Calculated properties

Task: estimate the rev-vdW-DF2 result for the reaction TiCp2* → Ti(cyclo[CCHCHCHCH])(Cp)* + H* on Si-terminated C54-TiSi2(111) (remark: this method puts whole depositions too far uphill).
Answer: reaction energy for separately adsorbed reactants and products -0.66 eV

Q: What does r²SCAN + a Boltzmann size-effect model give for C11b moly disilicide ((001) single crystal, transport along [100], fully diffuse surface scattering (p = 0)) (remark: not checked against measurements; its bulk resistivity comes from a calculation that missed its lab check)?
A: The resistivity at 295 K for a film thickness of 5 nm is 31.5 uOhm cm, the resistivity at 295 K for a film thickness of 10 nm is 26.3 uOhm cm and the resistivity at 295 K for a film thickness of 20 nm is 23.0 uOhm cm.

Task: estimate the DD-PBE0 on r²SCAN geometries result for an added Mo atom in a-SiBCN (8% H) (net charge 0, mean of per-cell minimum-energy sites) (remark: not checked against measurements; the glass is a bond-switching model; the guest binds to a flaw of the glass in some cells; the glass settled further in some cells).
Answer: solution energy relative to a free Mo atom -4.64 eV

Q: What does ωB97M-V//PBE0-D3(BJ) give for the gas-phase reaction Si(NiPr2)(OMe)3 → Si(OMe)3 + NiPr2 (remark: not checked against measurements)?
A: The bond strength as the dissociation enthalpy at T = 298 K is 432.4 kJ/mol, the G(products) − G(reactants) at 298 K and 1 bar is 369 kJ/mol, the G(products) − G(reactants) at 500 K and 1 bar is 326 kJ/mol and the G(products) − G(reactants) at 700 K and 1 bar is 283 kJ/mol.

Task: estimate the r2SCAN result for an O atom (bonded to 4 In; 3.98 Å from the defect) (the lower in shift of 2 such) at an O vacancy holding one H (charge +1; as H on metal; the missing O was bonded to 3 In; nearest metals In at 2.3 Å, In at 2.7 Å, In at 2.8 Å, In at 2.8 Å and In at 3.6 Å) in In2O3 in the amorphous state (remark: not checked against measurements; a learned potential made the glass; without the cell's charged background, about 0.2 eV higher per unit of positive charge; with the core hole its sign may differ).
Answer: initial-state chemical shift of the O 1s binding energy from its mean in the defect-free film 0.45 eV and defect-induced initial-state shift in the O 1s binding energy of the same atom 0.10 eV

Q: What does scalar-relativistic ωB97M-V give for an isolated pair of neutral Cd and Cs atoms (lowest electronic state found, relative to the separate atoms) (remark: not checked against measurements)?
A: The energy relative to the separated atoms at R = 0.35 Å is 9552.1 eV, the energy relative to the separated atoms at R = 0.4 Å is 6673.2 eV, the energy relative to the separated atoms at R = 0.45 Å is 4829.9 eV, the energy relative to the separated atoms at R = 0.5 Å is 3572.8 eV, the energy relative to the separated atoms at R = 0.6 Å is 2013.9 eV and the energy relative to the separated atoms at R = 0.7 Å is 1182.8 eV.

Q: What does r²SCAN+rVV10 give for a capacitor at V = 0 (film: wurtzite AlN (0001), both electrodes: IrO2 (101) with O termination) (8 cation planes thick, rutile IrO2 strained to fit the film, single domain, planes counted from the interface that the polarization points away from) (remark: not checked against measurements; an electrode reconstructed; an interface reacted)?
A: The average Bader charge of the cations in cation plane 1 is 2.42 e, the average Bader charge of the cations in cation plane 2 is 2.40 e, the average Bader charge of the cations in cation plane 3 is 2.40 e, the average Bader charge of the cations in cation plane 4 is 2.40 e, the average Bader charge of the cations in cation plane 5 is 2.40 e and the average Bader charge of the cations in cation plane 6 is 2.40 e.

Q: What does r²SCAN+SOC + Boltzmann transport with a constant relaxation time give for Heusler Pd2ZrAl in Fm-3m (r2SCAN structure) (remark: the same calculation in r2SCAN missed its lab check on Hall coefficients for a constant mean free path; the lattice has imaginary phonons at 295 K in one or more functionals)?
A: The initial slope dρ_H/dB of the ordinary Hall resistivity at 295 K (negative if electron-like) is 0.286 ×10⁻¹⁰ m³/C.

Task: estimate the HSE06 result for orthorhombic (oIII, Pca2_1) Hf0.25Zr0.75O2 with 1.56% of its oxygen sites left vacant without charge compensation (zero stress, single Zr24Hf8O63 SQS, single domain, axis 1 ∥ long axis, axis 3 ∥ P (fluorite reference)) (remark: not checked against measurements).
Answer: C11 361 GPa, C22 401 GPa, C33 386 GPa, C23 128 GPa, C13 103 GPa and C12 140 GPa

Q: What does CCSD(T)//ωB97X-D3(BJ) give for ion-pair production in the gas phase (e + CHF2CN → CHFCN⁺ + F⁻ + e) (parent molecule: difluoroacetonitrile) (remark: not checked against measurements)?
A: The thermochemical reaction threshold ΔE(0 K) is 11.05 eV.

Task: estimate the transition-state theory on ωB97M-V//r²SCAN+rVV10 result for the reaction AsH3 → AsH2* + H* on a-HfO2 with a surface OH coverage of 6.7 per nm² (1.19 nm² periodic slab, gas held at 10 Pa) (remark: r2SCAN+rVV10 missed its lab check on sticking probabilities; one patch of a glass that a learned potential made; with estimated vibrations).
Answer: log10[k(250 °C)/s⁻¹] for the adsorbed precursor state reacting -8.7

Q: What does rev-vdW-DF2 on r²SCAN+rVV10 geometries give for Pd adatom on free-standing h-BN monolayer containing a four-atom nanopore (one N and its three nearest neighbours) with O in place of its 6 rim atoms (remark: the same calculation in r2SCAN+rVV10 missed its lab check)?
A: The saddle-point energy for permeation relative to the free atom is -0.40 eV and the relative energy of the pass-through transition state (zero: adatom on pristine sheet) is 0.71 eV.

Q: What does HISS give for hydrogen interstitial in melt-quenched amorphous InGaZnO4 (3 K/ps) (model 3 (168 atoms/cell)) (remark: a learned potential made the glass; not checked against measurements)?
A: The Ec − E(+1/-1) between the ground-state sites of the two charge states (q = -1: hydride only) is -0.51 eV and the CTL (+1/-1) depth from the CBM, most stable site at each charge is -0.19 eV.

Task: estimate the r2SCAN result for a Zn atom (bonded to 4 O; 3.45 Å from the defect) at an O vacancy holding two H (charge 0; as two H on metals; the missing O was bonded to 4 Zn; nearest metals Zn at 1.7 Å, Zn at 1.8 Å, Zn at 2.8 Å, Zn at 2.9 Å and Zn at 3.7 Å) in amorphous GaZnO_x (Ga/Zn = 1/5) (remark: not checked against measurements; a learned potential made the glass; with the core hole its sign may differ).
Answer: initial-state chemical shift of the Zn 1s binding energy from its mean in the defect-free film -0.75 eV and defect-induced initial-state shift in the Zn 1s binding energy of the same atom -0.40 eV

Q: What does HSE06 give for interstitial H near the interface of nitrided SiO2 on 4H-SiC(11-20) (3.8 Å from interface 2 in a-SiO2, bonded to 1 N for q = +1 and to 1 Si for q = -1) (remark: one site in one model; a metastable level; this method missed its lab check)?
A: The thermodynamic transition level ε(0/-1) relative to the 4H-SiC valence band maximum is 1.18 eV, the ε(0/-1) relative to the conduction band minimum of 4H-SiC, measured downward is 1.96 eV, the defect level (0/-1) above EV of a-SiO2 is 3.75 eV and the Ec − E(0/-1), amorphous SiO2 is 3.72 eV.

Q: What does ωB97M(2)//PBE0-D3(BJ) give for the gas-phase reaction GeEt4 + H2S → GeEt3(SH) + C2H6 (remark: not checked against measurements; the barrier from the reactants' complex may be much higher)?
A: The ΔH^‡ at 298 K for one step, referenced to isolated reactants is 197.8 kJ/mol.

Q: What does ωB97X-D3(BJ) give for gaseous MoOCl(OH) (name: chloro(hydroxo)oxomolybdenum)?
A: The minimum Mo–O distance between central atom and ligand is 1.650 angstrom, the max. central atom-ligand distance d(Mo-O) is 1.887 angstrom, the Mo–Cl interatomic distance is 2.284 angstrom, the smallest angle subtended at molybdenum by its chlorine and oxygen neighbours is 115 °, the maximum bond angle θ(Cl-Mo-O) is 117 ° and the angle between two Mo–O bonds is 128 °.

Task: estimate the HSE06-D3(BJ)//r²SCAN+rVV10 result for the etch step COF2(g) → COF (on 1 N and 1 Si) + F (on 1 Si) (COF2 breaking its C-F bond) on clean β-Si3N4(0001) surface (1.50 nm² slab model) (remark: not checked against measurements; the path starts from an adduct; the surface is metastable, as it has a lower form).
Answer: ΔE_ads prior to reaction (< 0 when bound) -3.11 eV

Q: What does optB88-vdW//r²SCAN+rVV10 give for the reaction O-H* + MoOCl4 → O-MoOCl3* + HCl at a full inhibitor layer of ethanol (bound by EtOH + OH* → C2H5O* + H2O; 3.4 per nm²), less one molecule per cell, on a-SiO2 with a surface OH coverage of 4.1 per nm² (slab cell with a surface area of 1.45 nm²) (remark: not checked against measurements; an unconfirmed saddle; one patch of a glass that a learned potential made; the slab has a lower form)?
A: The ETS − E(separated reactants) is -0.23 eV, the energy barrier with respect to the adsorbed state is 0.85 eV and the inhibitor-induced shift in transition-state energy (inhibited minus uninhibited surface, each at its best site) is 0.19 eV.

Task: estimate the rev-vdW-DF2 result for SiH3Cl* → SiH3* + Cl* on the Si-terminated CoSi2(111) surface (remark: not checked against measurements).
Answer: reaction energy for separately adsorbed reactants and products -0.78 eV

Q: What does r²SCAN+rVV10 give for Ba-doped monoclinic ZrO2 (P21/c) with Ba on 3.12% of cation sites and charge-compensating vacancies on 1.56% of O sites (polar-phase (001) in-plane lattice, ε∥ = -2%, this phase in its lowest-energy epitaxial orientation, single quasirandom Zr31BaO63 supercell) (remark: not checked against measurements)?
A: The relative energy (polar Pca2_1 film = 0) is -12.7 meV per formula unit.

Task: estimate the r²SCAN on a learned potential's geometries result for an extra O atom in amorphous Ru37Ta37N26 (mean over cells) (remark: an unconverged hop may be higher; a learned potential made the glass).
Answer: mean hop length along the easiest endless path 1.2 Å

Task: estimate the r2SCAN result for an O atom (neighbours Ga at 1.77 Å (which has 4 O), Ga at 1.85 Å (4 O); 2.72 Å from the defect) at an O vacancy holding one H (charge 0; as H on metal; the missing O was bonded to 3 Ga; nearest metals Ga at 1.7 Å, Ga at 2.2 Å, Ga at 2.3 Å, Zn at 3.2 Å and Ga at 3.5 Å) in amorphous GaZnO_x (Ga/Zn = 5/1) (remark: a learned potential made the glass; this form is never the stable one in HSE06).
Answer: s-orbital spin population in the atom's PAW sphere 0.003 electrons and p component of the local spin magnetization in the PAW sphere 0.040 electrons

Q: What does rev-vdW-DF2 give for the reaction dmbd* → CH3C(CH)C(CH2)CH3* + H* on Ru/Si-terminated CsCl-type RuSi(110) (dmbd: 2,3-dimethylbutadiene) (remark: this method missed its lab check)?
A: The transition-state energy relative to the adsorbed reactant is 1.22 eV and the transition-state level on the energy profile, with the gas-phase reactant as zero is -0.30 eV.

Task: estimate the r²SCAN ΔSCF on r²SCAN+rVV10 geometries result for a surface Ru atom (bonded to H, 6 Al and 4 Ru; level with the adsorbate-free surface's top heavy atom) beside intact adsorbed HfCp(NMe2)3 on pristine RuAl (110) facet (surface concentration Γ = 1.00 nm⁻²) (remark: its lab check passed, but had no case like this; partly dissociated, with a bond stretched by over 18%; its calibration, in a metal, may not carry over; at best metastable, as a reacted form is lower).
Answer: Ru 3d5/2 BE (vs. EF, one-point calibration to experiment) 278.51 eV

Task: estimate the harmonic transition-state theory on RPBE//rev-vdW-DF2 result for the elementary step SiH3I* → SiH2I* + H* at the Si/Ti-terminated (0001) surface of Ti5Si3 (remark: its magnetic state may differ from rev-vdW-DF2's; the program warned about an electronic state; the barrier may be too low, as DFT didn't follow the whole path; it probably has a faster way to split).
Answer: log10 of the reverse rate coefficient in s⁻¹ per surface site at 300 °C, for unit coverages of the reacting species 1.4 and log₁₀ of the surface reaction probability per collision from the gas phase at 300 °C 0.0

Q: What does vdW-DF2 give for Me2NH on bare Cu(111) (molecularly adsorbed at 1.14 per nm²) (remark: the same calculation in r2SCAN+rVV10 missed its lab check)?
A: The ΔE_ads (negative means binding) is -0.66 eV.

Q: What does r²SCAN+rVV10 give for one H2O molecule in fluorosilicate glass (SiOF) with 7% F (modelled as Si36F8O68) (at one cell's bottleneck, in a ring of 8 Si and 8 O atoms, centred 2.32 Å from the nearest atom of the undisturbed glass, closest contact H to O 1.85 Å) (remark: the glass is a bond-switching model)?
A: The jump length across the barrier is 3.3 angstrom, the largest net host-atom displacement for the hop across the barrier is 0.2 angstrom, the ETS − E(shallower site) for that single hop at coarser settings is 0.13 eV and the energy barrier for that single jump from its lower-energy side at coarser settings is 0.26 eV.

Task: estimate the rev-vdW-DF2 result for C2H5 on CoAl(110) with mixed Al/Co termination (lateral cell area: 0.91 nm²).
Answer: work function for an areal density of 7.7 adsorbates per nm² 3.56 eV, mean Bader partial charge summed over each adsorbate, at 7.7 adsorbates per square nanometer -0.52 e, work function for an areal density of 8.8 adsorbates per nm² 3.96 eV and mean Bader partial charge summed over each adsorbate, at 8.8 adsorbates per square nanometer -0.56 e

Q: What does r²SCAN ΔSCF on r²SCAN+rVV10 geometries give for a Si atom (bonded to 2 N and 2 C) of gaseous bis(dimethylamino)dimethylsilane (SiMe2(NMe2)2) (isolated-molecule calculation)?
A: The Si 2p3/2 CEBE (vs. vacuum, calibrated to one measured line) is 105.94 eV, the shift in Si 2p3/2 core ionisation energy relative to silicon attached to 4 H in SiH4 gas is -1.16 eV, the Si 2p3/2 binding-energy shift excluding final-state relaxation, relative to Si coordinated to 4 H in gaseous SiH4 is -0.50 eV and the final-state component ΔE_final of the Si 2p3/2 shift from Si bonded to 4 H in SiH4 gas is -0.66 eV.

Task: estimate the PBEsol ΔSCF on r²SCAN geometries result for an O atom (bonded to 3 Ti at 2.08 to 2.16 Å, 1 Al at 2.11 Å and 1 Hf at 2.15 Å; bonded to the added Al; 1.2 Å outside the electrode's outer plane that the polarization points towards) at Al on N's site (in the electrode's outer plane that the polarization points towards) in a stack of orthorhombic Hf0.5Zr0.5O2 between TiN(111) electrodes with 5.6 more O per nm² (remark: atoms' shifts narrowly missed their lab check; one small model of the interface; the oxide has a head-to-head domain wall; includes a wider rearrangement of the stack; atoms move off their sites; the shift's zero is unsure by a few tenths of an eV).
Answer: core-level O 1s binding-energy shift (relative to the mean line 3 to 5.5 Å from the metal in the orthorhombic Hf0.5Zr0.5O2 without the defect) 0.13 eV, initial-state part of the O 1s shift (relative to the mean line 3 to 5.5 Å from the metal in the orthorhombic Hf0.5Zr0.5O2 without the defect) 0.50 eV and final-state (screening) part of the O 1s shift (relative to the mean line 3 to 5.5 Å from the metal in the orthorhombic Hf0.5Zr0.5O2 without the defect) -0.37 eV

Q: What does r²SCAN+rVV10 give for the hydroxylated (010) face of beta-Ga2O3, bearing 5.8 terminal and 5.8 bridging OH per square nanometer, onto which 0.7 HCl per square nanometer have been adsorbed (A = 1.37 nm² per surface cell) (remark: from a provisional projection)?
A: The initial-state average ICOHP of the back bonds to O left unbroken, for surface Ga that gains 1 added Cl neighbors is -4.88 eV and the bond-averaged ICOHP for intact back bonds from surface Ga with 1 added Cl to neighboring O, after modification is -4.87 eV.